Formula; Symmetry; Case; Theory; Remark; Result
double perovskite Ba2YSbO6; -; -; GGA-PBEsol; -; mean atomic volume 15 Å3/atom
NiPdZn2As2; P-4m2, tetragonal; -; BEEF-vdW; without LO-TO splitting; highest optical phonon frequency at Γ 218 cm^-1
SrCaMg4Zn2Sn2; Amm2, orthorhombic; -; PET-MAD-S 1.6 (machine-learned potential); -; "VRH shear modulus G 23.28 GPa; VRH-averaged elastic modulus E 58.50 GPa; polycrystalline Poisson's ratio ν (Hill average) 0.257; longitudinal wave speed c_L in a polycrystal 4.261 km/s; v_t (polycrystal) 2.438 km/s; Debye temperature derived from elastic moduli 275.3 K"
MnBeZn2O4; I-42m, tetragonal; uniaxially strained by -0.8% along [110]; GGA-PBEsol; -; frequency of the lowest Γ-point optical mode (negative values denote imaginary frequencies) 132.0 cm^-1
Mn2GaGe; Fm-3m, cubic; -; GGA-PBEsol; -; formation energy from the elements 0.0 eV per atom
Cd2Al2SiGeN6; P1; -; r²SCAN; -; electron effective mass 0.29 mₑ
LaHTeS; Pm, monoclinic; -; MS1; -; hole effective mass (harmonic mean over directions) 0.663 mₑ
PtS; P42/m, tetragonal; under biaxial strain of -1.5% in the (001) plane; r²SCAN; -; "elastic strain energy 6.449 meV atom⁻¹; mean in-plane stress (negative in compression) -4.067 GPa"
BeAgAuGeS4; I-4, tetragonal; -; GGA-PBEsol; -; mean atomic volume 19 Å3/atom
Mg3CdZn4Te8; P3m1, trigonal; -; GGA-PBEsol; -; bulk modulus B 43 GPa
SnPtO4; Fdd2, orthorhombic; -; GGA-PBEsol; -; formation energy from the elements -1.2 eV per atom
Si4C3Ge; P-43m, cubic; under biaxial strain of -1.5% in the (001) plane; r²SCAN; doubtful: the k-mesh, or the interpolation on it, may be too coarse; electronic density of states near the Fermi level (within about 0.2 eV) 0.117 states/eV per atom
TiSiTaC3; Imm2, orthorhombic; -; mBEEF; doubtful: it includes the strain energy of another functional's geometry; formation energy from the elements -0.2 eV per atom
RbBaP; P63/mmc; -; r²SCAN; -; mean atomic volume 33 Å3/atom
LiMgBi; P63mc, hexagonal; -; r²SCAN; -; formation energy from the elements -0.5 eV per atom
TlAsTe2; R3m, rhombohedral; -; GGA-PBEsol; -; formation energy from the elements -0.1 eV per atom
V3SnO8; Immm; -; HSE; -; "ω_max(Γ) of the simulation cell 833.0 cm^-1; highest spin moment of any atom 0.899 μ_B"
Al4Si4AsP3; Cm, monoclinic; -; GGA-PBEsol; -; mean atomic volume 21 Å3/atom
CdTa2O6; C2/m, monoclinic; -; GGA-PBEsol; -; bulk modulus B 116 GPa
Na2PtI6; R-3, rhombohedral; uniaxially strained by +3% along [11-20]; HSE06+D3(BJ); without LO-TO splitting; highest optical phonon frequency at Γ 190 cm^-1
Cd2InGa3O8; R-3m, rhombohedral; -; r²SCAN; -; electron effective mass 0.22 mₑ
LiSeAsS; Pm; -; vdW-DF2; -; mean atomic volume 24 Å3/atom
ZnSiN2; I-42d, tetragonal; under biaxial strain of +1% in the (110) plane; HSE; -; frequency of the lowest Γ-point optical mode (negative values denote imaginary frequencies) 184.0 cm^-1
V2TiS5Te; P3m1, trigonal; -; rVV10; -; mean atomic volume 20 Å3/atom